First-principles data

La6Co2Pd [P-31c] was studied in PBEsol, where its bulk modulus equals 23 GPa.
Within MACE-MPA-0 (machine-learned potential), CaPbC2O6 [#148] is found to have a bulk modulus of 65 GPa.
Within MACE-MPA-0 (machine-learned potential), Ba2SrRuSe6 [#87] is found to have a bulk modulus of 48 GPa.
Within PET-OMat-S (machine-learned potential), 4H-Si [P63/mmc] is found to have a bulk modulus of 90 GPa. Experimentally, Si (Fd-3m) has a bulk modulus of 98 GPa (isothermal).